Q: What does revPBE+D3 give for GaIn$_{2}$Sb$_{3}$ (I-4m2)?
A: The isotropic shear modulus μ (Hill approximation) is 22.81 GPa, the aggregate Young's modulus Y (VRH) is 58.62 GPa, the elastic constant C$_{11}$ is 80.17 GPa, the elastic constant C$_{12}$ is 20.19 GPa, the elastic constant C$_{13}$ is 35.55 GPa and the elastic constant C$_{33}$ is 66.39 GPa.

Task: estimate the PET-OMat-S (machine-learned potential) result for MnZn (Pm-3m).
Answer: isotropic shear modulus μ (Hill approximation) 30.19 GPa, aggregate Young's modulus Y (VRH) 81.05 GPa, elastic constant C$_{11}$ 86.91 GPa, elastic constant C$_{12}$ 85.06 GPa, elastic constant C$_{44}$ 96.22 GPa and Hill-averaged Poisson ratio 0.342

Q: What does SevenNet-l3i5 (machine-learned potential) give for tin(II) selenide (SnSe) (Fm-3m) (same cell size and shape as PbSe)?
A: The isotropic shear modulus μ (Hill approximation) is 20.24 GPa, the aggregate Young's modulus Y (VRH) is 50.33 GPa, the elastic constant C$_{11}$ is 77.65 GPa, the elastic constant C$_{12}$ is 10.15 GPa, the elastic constant C$_{44}$ is 14.19 GPa and the Hill-averaged Poisson ratio is 0.243.
When unstrained SnSe (Pnma) is measured, the shear modulus is 9.7 GPa (ultrasonic pulse echo) and the Poisson's ratio is 0.37 (ultrasonic pulse echo). When unstrained SnSe (α, Pnma) is measured, the Young's modulus is 39 GPa.

Task: estimate the DFT-PBEsol result for wurtzite indium monoantimonide (P6$_{3}$mc).
Answer: isotropic shear modulus μ (Hill approximation) 19.97 GPa, aggregate Young's modulus Y (VRH) 51.82 GPa, elastic constant C$_{11}$ 71.57 GPa, elastic constant C$_{12}$ 31.54 GPa, elastic constant C$_{13}$ 23.54 GPa and elastic constant C$_{33}$ 83.57 GPa
When InSb (zincblende, F-43m) is measured, the shear modulus is 24.2 GPa (isotropic polycrystal average) and the Young's modulus is 61.9 GPa (isotropic polycrystal average).

Q: What does PET-MAD-S 1.6 (machine-learned potential) give for Mo$_{2}$Ta (Fmmm)?
A: The isotropic shear modulus μ (Hill approximation) is 85.52 GPa, the aggregate Young's modulus Y (VRH) is 220.4 GPa, the Hill-averaged Poisson ratio is 0.288, the polycrystalline longitudinal sound velocity is 4.781 km/s, the transverse elastic wave velocity in the polycrystal is 2.607 km/s and the Debye temperature from elastic constants is 340.7 K.

Task: estimate the DFT-r2SCAN result for ScN (Fm-3m) (on the lattice of InN).
Answer: isotropic shear modulus μ (Hill approximation) 123.9 GPa, aggregate Young's modulus Y (VRH) 285.7 GPa, elastic constant C$_{11}$ 247.5 GPa, elastic constant C$_{12}$ 81.95 GPa and elastic constant C$_{44}$ 162.4 GPa

Task: estimate the MACE-MPA-0 (machine-learned potential) result for GaN$_{2}$Sc (P3m1).
Answer: isotropic shear modulus μ (Hill approximation) 42.81 GPa, aggregate Young's modulus Y (VRH) 113.1 GPa, elastic constant C$_{11}$ 170.4 GPa, elastic constant C$_{12}$ 71.97 GPa, elastic constant C$_{13}$ 72.98 GPa and elastic constant C$_{33}$ 170.3 GPa

Q: What does DFT-PBE give for wurtzite GeSi?
A: The isotropic shear modulus μ (Hill approximation) is 55.75 GPa, the aggregate Young's modulus Y (VRH) is 133.7 GPa, the elastic constant C$_{11}$ is 157.3 GPa, the elastic constant C$_{12}$ is 38.95 GPa and the elastic constant C$_{13}$ is 23.63 GPa.

Task: estimate the DFT-r2SCAN result for sperrylite (platinum diarsenide).
Answer: isotropic shear modulus μ (Hill approximation) 97.98 GPa, aggregate Young's modulus Y (VRH) 242.4 GPa, elastic constant C$_{11}$ 332.9 GPa, elastic constant C$_{12}$ 63.82 GPa and elastic constant C$_{44}$ 79.08 GPa

Q: What does DFT-PBEsol give for GaIn$_{2}$P$_{3}$ (P3m1)?
A: The isotropic shear modulus μ (Hill approximation) is 36.57 GPa, the aggregate Young's modulus Y (VRH) is 93.56 GPa, the elastic constant C$_{11}$ is 124.0 GPa, the elastic constant C$_{12}$ is 44.89 GPa and the elastic constant C$_{13}$ is 39.35 GPa.

Q: What does BLYP give for β-HgS (F-43m) (on the lattice of CdS)?
A: The isotropic shear modulus μ (Hill approximation) is 13.54 GPa, the aggregate Young's modulus Y (VRH) is 37.39 GPa, the elastic constant C$_{11}$ is 61.33 GPa, the elastic constant C$_{12}$ is 47.80 GPa, the elastic constant C$_{44}$ is 21.48 GPa and the Hill-averaged Poisson ratio is 0.381.
As measured, unstrained HgS (cubic, F-43m) has a C11 of 81.3 GPa. As measured, unstrained HgS (β, F-43m) has a C12 of 62.2 GPa (300 K) and a C44 of 26.4 GPa (300 K).

Task: estimate the GFN1-xTB (tight binding) result for boron monophosphide (BP) (P-6m2).
Answer: isotropic shear modulus μ (Hill approximation) 37.37 GPa, aggregate Young's modulus Y (VRH) 96.24 GPa, elastic constant C$_{11}$ 411.7 GPa, elastic constant C$_{12}$ 155.6 GPa and elastic constant C$_{13}$ 2.34 GPa
In experiments on BP (F-43m), the shear modulus is 136 GPa and the Young's modulus is 324 GPa.

Q: What does PET-MAD-S 1.6 (machine-learned potential) give for Al$_{6}$TiW (C2/m)?
A: The isotropic shear modulus μ (Hill approximation) is 96.77 GPa, the aggregate Young's modulus Y (VRH) is 231.7 GPa, the Hill-averaged Poisson ratio is 0.197, the polycrystalline longitudinal sound velocity is 6.896 km/s, the transverse elastic wave velocity in the polycrystal is 4.235 km/s and the Debye temperature from elastic constants is 562.5 K.

Q: What does DFT-r2SCAN give for LaSc3N4 (Cmmm)?
A: The isotropic shear modulus μ (Hill approximation) is 115.8 GPa, the aggregate Young's modulus Y (VRH) is 285.9 GPa, the Hill-averaged Poisson ratio is 0.234, the polycrystalline longitudinal sound velocity is 8.026 km/s and the transverse elastic wave velocity in the polycrystal is 4.729 km/s.

Q: What does DFT-PBEsol give for zincblende magnesium selenide (F-43m)?
A: The isotropic shear modulus μ (Hill approximation) is 14.72 GPa, the aggregate Young's modulus Y (VRH) is 40.00 GPa, the elastic constant C$_{11}$ is 57.73 GPa, the elastic constant C$_{12}$ is 42.02 GPa and the elastic constant C$_{44}$ is 22.39 GPa.

Q: What does PET-OMat-S (machine-learned potential) give for Ga$_{2}$InN$_{5}$Sc$_{2}$ (R-3m)?
A: The isotropic shear modulus μ (Hill approximation) is 98.87 GPa, the aggregate Young's modulus Y (VRH) is 252.1 GPa, the elastic constant C$_{11}$ is 357.4 GPa, the elastic constant C$_{12}$ is 124.8 GPa, the elastic constant C$_{13}$ is 84.75 GPa and the elastic constant C$_{33}$ is 374.8 GPa.